Formula, Symmetry, System, Theory, ΔE vs. the undeformed cell [meV per atom], avg. in-plane stress (+ = tension) [GPa]
zinc sulfide (ZnS), "P3m1, no. 156", "-3% biaxial strain in the (0001) plane, other dimensions held", PET-OMAD-S+D3(BJ) (machine-learned potential), 21.76, -6.641